reaction Mo((CH3)3CN)2Cl2(g) + SiH4(g) → Mo(s) + 2 CH3C(CH2)CH3(g) + SiCl2(g) + 3 H2(g) + N2(g)
functional: ωB97M-V with measured sublimation enthalpies
remark: this method missed its lab check
enthalpy of reaction at 298 K: 0.65 eV

reaction 5 Ti(CH3)Cl3(g) + 21/2 SiH3CH3(g) → Ti5Si3(s) + 15/2 SiH2Cl2(g) + 1/2 H2(g) + 31/2 CH4(g)
functional: CCSD(T) with measured sublimation enthalpies and rev-vdW-DF2's formation energy of the solid
enthalpy of reaction at 298 K: -7.94 eV

reaction Co(Me-amd)2(g) → Co(s) + 2 C2H4(g) + 4 HCN(g) + 3 H2(g), Me-amd: N,N'-dimethylacetamidinate
functional: ωB97M-V with measured sublimation enthalpies
remark: this method missed its lab check
enthalpy of reaction at 298 K: 5.44 eV

WSi2(s) formation via WCl6(g) + 5 SiH2Cl2(g) → WSi2(s) + 3 SiCl2(g) + 10 HCl(g)
functional: CCSD(T) with measured sublimation enthalpies and rev-vdW-DF2's formation energy of the solid
enthalpy of reaction at 298 K: 6.09 eV

reaction 7/2 [AlH(CH3)2]2(g) + 1/3 [CuCl]3(g) → CuAl2(s) + 4 Al(CH3)3(g) + Al(CH3)2Cl(g) + 7/2 H2(g)
functional: CCSD(T) with measured sublimation enthalpies and rev-vdW-DF2's formation energy of the solid
enthalpy of reaction at 298 K: 0.58 eV

reaction 2 Ni(acac)2(g) + 7/2 [AlCl3]2(g) + 13/2 H2(g) → Ni2Al3(s) + 4 Al(acac)Cl2(g) + 13 HCl(g), acac: acetylacetonate
functional: CCSD(T) with measured sublimation enthalpies and rev-vdW-DF2's formation energy of the solid
enthalpy of reaction at 298 K: 5.14 eV

the reaction RhCp(CO)2(g) + 29/6 O3(g) → Rh(s) + 7 CO2(g) + 5/2 H2O(g)
functional: CCSD(T) with measured sublimation enthalpies
enthalpy of reaction at 298 K: -40.49 eV

reaction Pt(acac)2(g) + 5 H2(g) → Pt(s) + 4 CO(g) + 6 CH4(g), acac: acetylacetonate
functional: ωB97M(2) with measured sublimation enthalpies
remark: the same calculation in ωB97M-V missed its lab check
enthalpy of reaction at 298 K: -2.96 eV

reaction Ir(EtCp)(chd)(g) + 3/2 O3(g) → Ir(s) + cyclo[C(CHCH3)CHCHCHCH](g) + C6H6(g) + 3/2 O2(g) + 3/2 H2O(g), chd: 1,3-cyclohexadiene
functional: CCSD(T) with measured sublimation enthalpies
enthalpy of reaction at 298 K: -5.17 eV

reaction Cu(hfac)(vtms)(g) + 1/2 H2(g) → Cu(s) + Hhfac(g) + vtms(g), Hhfac: hexafluoroacetylacetone (enol), hfac: hexafluoroacetylacetonate, vtms: vinyltrimethylsilane, SiC5H12
functional: CCSD(T) with measured sublimation enthalpies
enthalpy of reaction at 298 K: 0.43 eV

the reaction Ni(tmeda)Cl2(g) + 1/2 CH3OH(g) → Ni(s) + tmeda(g) + 1/2 CO(g) + 2 HCl(g), tmeda: tetramethylethylenediamine
functional: ωB97M-V with measured sublimation enthalpies
remark: this method missed its lab check
enthalpy of reaction at 298 K: 1.67 eV

net reaction WCl6(gas) + 3 CH3CH2OH(gas) → W(solid) + 3 CH3CHO(gas) + 6 HCl(gas)
functional: ωB97M(2) with measured sublimation enthalpies
remark: the same calculation in ωB97M-V missed its lab check
enthalpy of reaction at 298 K: 2.48 eV